RPBE at r²SCAN's lattice gives a sulfur-on-oxygen substitution neighboring a zinc vacancy defect in zinc(II) oxide (charge 0, Cs symmetry, local vibrational mode: the 3rd highest of 4 found about its light atoms, in a phonon gap) (remark: its lab check passed, but had no case like this) a harmonic wavenumber of 355 cm-1.
DFT (r2SCAN) predicts that an N vacancy near the interface of Si₃N₄ deposited on the polar faces of Al₀.₂₅Ga₀.₇₅N (5.0 Å into the amorphous Si3N4 from interface 1, the metal face, (0001), of Al0.25Ga0.75N against Si3N4, at a site bonded to 3 Si) (remark: one site in one model; shallow levels aren't counted; includes a wider rearrangement of the stack; its rebonding leaves an atom further out short of a bond) has a stable charge with the Fermi level at the VBM of Al0.25Ga0.75N of 3 e and a stable charge with the Fermi level at the CBM of Al0.25Ga0.75N of -1 e.
r²SCAN+rVV10 predicts that the reaction Hf-O + H2 → Hf-H + H-O of one molecule with one Hf-O bond in amorphous HfAl2O5 (at one 2.09 Å bond picked for a low transition state, with the attacked Hf bonded to 6 O, and the leaving O to 2 Al and 1 Hf at angles of 99° and 111° to the bond, before the molecule comes) (remark: a learned potential made the glass) has a Bader charge of the attacked Hf of 2.68 e and a Bader charge of the leaving O of -1.54 e.
DD-RSH-CAM predicts that a platinum-on-gallium substitution in GaAlSb₂ (P-4m2) (an ordered alloy) (remark: a charge may not be stable) has a lowest stable charge of -2 e.
HSE06-D3(BJ)//r²SCAN+rVV10 gives the reaction Sn(N2H4)* + 4 F* → Sn vacancy + SnF4(N2H4)(g) at a top Sn atom (originally bonded to 6 F) on SnF₄ (001) (1.65 nm² cell) (remark: not checked against measurements) a desorption energy of the etch product of 4.24 eV.
harmonic transition-state theory on optB88-vdW//rev-vdW-DF2 predicts that SiH₃CH₃* dissociation to SiH₂CH₃* + H* over Br-precovered (8.8 nm⁻²), Si-terminated C54-TiSi₂(111) (1.36 nm² cell) (remark: the same calculation in rev-vdW-DF2 missed its lab check on clean surfaces' barriers; the layer has a lower arrangement that the search missed; the surface itself rearranges; the search may have missed a lower arrangement of the layer; may include a further rebuilding of the surface; the layer is metastable) has a log10 of the reaction probability per collision from the gas (300 °C, if the layer doesn't block it) of -9.8.
r²SCAN on HSE06 geometries gives an oxygen-on-nitrogen substitution neighboring a silicon-on-aluminum substitution in aluminum nitride (charge -1, spin 1/2, about Cs symmetry, nucleus: Al with 4 N at 1.86 to 1.89 Å, 3.04 Å from the atom with the most spin, mean of 2 alike) (remark: the isotropic part lacks core polarization) an isotropic ²⁷Al hyperfine coupling a of 24.6 MHz and an axial ²⁷Al hyperfine coupling b (A∥ = a + 2b) of 0.99 MHz.
r²SCAN+rVV10 gives a Si atom (in ClH2Si; bonded to 2 H and Cl, and to O of the surface) of reacted SiH2Cl2 (split into ClH2Si (on Cu and O) and Cl (on Cu)) on bare, unpassivated (111) Cu₂O (coverage 0.81 per nm²) (remark: another termination may be more stable; the surface is metastable, as it has a lower form; includes a rearrangement of the slab; other products may be lower) a bond length Si-H of 1.47 Å, a bond length Si-Cl of 2.18 Å, a bond length Si-O (to the surface) of 1.64 Å and a height above the adsorbate-free surface's top heavy atom of 1.5 Å.
rev-vdW-DF2 gives CH3Cl adsorbed on Al-terminated D023-ZrAl3(110) (remark: this method missed its lab check on binding energies) a harmonic free energy of adsorption at 10 Pa (200 °C) of 0.66 eV, a harmonic free energy of adsorption at 10 Pa (300 °C) of 0.85 eV and a harmonic free energy of adsorption at 10 Pa (400 °C) of 1.05 eV.
rev-vdW-DF2 gives the band of the bend of OH bonded to Si (mixed with the Si-O stretch of OH bonded to Si; motion of the slab's own bonds; the 5th highest in wavenumber of 6 such; one mode per cell) at the reacting site before the step Si-O-H* + HfCl4 → Si-O-HfCl3* + HCl (earlier: SiCl4 binds at O-H and loses Cl as HCl, then H2O replaces the grafted group's Cl with OH, releasing HCl (three times)) on alpha-cristobalite SiO₂ (101) surface carrying 4.9 × 10¹⁴ single silanols/cm² (1.6 nm² cell) (remark: such values missed their lab check in r2SCAN+rVV10) a harmonic wavenumber of 946 cm-1.
r²SCAN+rVV10 with HSE06 band edges predicts that a carbon-on-selenium substitution in antimonselite (antimony triselenide) (on the 4c site with 3 Sb neighbours at a mean 2.87 Å) has a transition level above valence band (+4/+2) of 0.40 eV, a transition level below conduction band (+4/+2) of 1.02 eV, a transition level above valence band (+2/-2) of 0.66 eV and a transition level below conduction band (+2/-2) of 0.76 eV.
DD-r²SCAN gives a silicon vacancy defect neighboring a fluorine interstitial defect in 4H-silicon carbide (on the hexagonal site of Si, net spin 0 μB at charge +1 and 1 μB at charge 0) (remark: the same atoms are lower as another defect; the spin is unsure; such barriers missed their lab check, and real ones can be far lower) a classical capture barrier from the configuration-coordinate curves (hole capture at charge 0) of 0.00 eV and a Marcus capture barrier (hole capture at charge 0) of 0.00 eV.
rev-vdW-DF2 predicts that MoO₂Br₂* → MoOBr₂* + O* on Mo-precovered, Si-terminated tetragonal MoSi₂(112) (19.4 Mo/nm²) (1.24 nm² cell) (remark: this method missed its lab check on clean surfaces' barriers; the barrier may be far too high, as the path may not begin at the reactant's lowest pose; the clean surface's value is doubtful) has an energy of the transition state less that on the clean surface, both relative to the gas of -3.78 eV.
PBEsol ΔSCF on r²SCAN+rVV10 geometries predicts that a Cl atom (in Cl4Ta; bonded to Ta, and to Ir of the surface; Cl-Ta 2.56 Å, Cl-surface Ir 2.40 Å; one of 2 alike) of reacted TaCl5 (split into Cl4Ta (on Ir and O) and Cl (on Ir)) on p(2×2)-O/Ir(111) (0.25 ML, fcc hollow) (coverage 0.98 per nm²) (remark: not checked against measurements; other products may be lower) has a core-level Cl 2p3/2 binding-energy shift (relative to Cl bonded to Ta in gaseous TaCl5, a mean over 5 such atoms, after adding the adsorbate-free surface's work function) of -2.06 eV.
DFT (r2SCAN) gives an unsupported (100) film with a thickness of 0.41 nm, made of ditantalum silicide (I4/mcm) (4 atomic layers, both faces Si-terminated, 300 K, current along [001]) (remark: not checked against measurements) a ballistic conductance per width of 4.54 G₀/nm, a ballistic conductance per cross-sectional area of 0.856 ×10¹⁵ S/m², a ratio to the bulk's ballistic conductance per area of 1.65 and a ratio to the bulk's conductivity (at the same constant relaxation time) of 1.83.
DFT-PBEsol predicts that randomly distributed Ti_Al substitutional defects in ruthenium aluminide (Pm-3m) (6.1 per 100 lattice sites, or 12% of the Al sites) has a typical distance from Ti to the nearest Ti of 3.83 Å, a typical distance from Ti to the nearest Al of 2.96 Å, a typical distance from Ti to the nearest Ru of 2.58 Å, a typical distance from Al to the nearest Al of 2.97 Å, a typical distance from Al to the nearest Ru of 2.58 Å and a typical distance from Ru to the nearest Ru of 2.96 Å.
r²SCAN with HSE06 band edges gives a nickel-on-gallium substitution in Ga₇AlAs₈ (F-43m) (an ordered alloy, on the 4a site with 4 As neighbours at a mean 2.46 Å) (remark: unreliable, as a larger cell changes the relaxation energy greatly; this method missed its lab check on levels) a relaxation energy (electron capture at charge 0) of 0.13 eV and a mean phonon energy (electron capture at charge 0) of 21 meV.
DFT (LDA) predicts that an SnS-type monolayer of SnGeS2 (Ge and S above, Sn and S below) (in a form with no polar shift, on the polar form's lattice) (remark: not checked against measurements) has an energy relative to the polar form of 84.27 meV per 4-atom cell.
r²SCAN on r²SCAN+rVV10 geometries gives one N2 molecule in amorphous La2Si2O7 (remark: not checked against measurements; a learned potential made the glass; in some cells a lower path may be missing, or what the saddle joins is unconfirmed, or the top is approximate, as no saddle converged, or a lower site may be missing, or the barrier is only a lower bound for its path, or one of the path's saddles is unconfirmed, so the barrier may be too low) a barrier to diffusion (highest point of the easiest path through the glass, relative to the lowest site, median over 5 cells) of 1.91 eV.
TASK on r²SCAN geometries gives anatase TiO₂ (I41/amd) with a 0.781% Cl fraction on the O sublattice (4.6×10²⁰ cm⁻³) (periodic array of neutral dopants, at the undoped r2SCAN lattice, site symmetry m, no spin-orbit coupling) (remark: not checked against measurements; another form is close in energy, and other methods may prefer it) a band velocity relative to the undoped band's (corrected for the array's band folding, at the Fermi surface) of 0.96, a spectral weight kept by the unfolded band (at the Fermi surface) of 96 %, a share of the band on Cl (at the Fermi surface) of 0.0 % and a share of the band on the replaced atom before doping (at the Fermi surface) of 0.0 %.
HISS gives interstitial C atom in the vicinity of the a-HfO₂/a-InGaZn₄O₇ interface (0.4 Å into the amorphous HfO2 from interface 2, bonded to 3 O at charge +4, bonded to 2 O + 1 Zn at charge +2) (remark: one site in one model; not converged with the cell's size; its depth differs with its charge; the same calculation in HSE06 missed its lab check) an effective correlation energy U (charge +3) of -2.05 eV.
DFT (r2SCAN) predicts that a rhenium-on-aluminum substitution in Ti₂AlN (P6₃/mmc) (remark: not checked against measurements) has a solution energy (against bulk Re and bulk Al) of 1.03 eV.
RPBE//rev-vdW-DF2 predicts that the reaction NiCp(NO)* → Ni(cyclo[CCHCHCHCH])(NO)* + H* on Ni/Si-terminated NiSi(111) precovered with 4.3 I per nm² (1.16 nm² cell) (remark: the barrier may be too high, as the path starts above the reactants' lowest state; the layer rearranges into a higher form than its reference, and a lower one may exist) has an energy of the transition state relative to the gas-phase reactant of 2.29 eV and an energy of the transition state less that on the clean surface, both relative to the gas of 1.68 eV.
r²SCAN with a full core hole gives an O atom (neighbours In at 2.10 Å (which has 6 O), In at 2.11 Å (6 O), In at 2.23 Å (6 O), In at 2.32 Å (6 O)) in amorphous In2O3 (defect-free, quenched sample 5, 1 eV broadening, energy scale calibrated to ZnO's measured peak) (remark: such values missed their lab check; a learned potential made the glass) an onset of the O K-edge absorption (where the cross-section reaches 0.25 Mb) of 531.42 eV, a centroid of the O K-edge absorption (over 528 to 548 eV) of 538.36 eV, a peak energy of the O K-edge absorption (1st of 2 peaks) of 533.4 eV and a peak energy of the O K-edge absorption (2nd of 2 peaks) of 538.7 eV.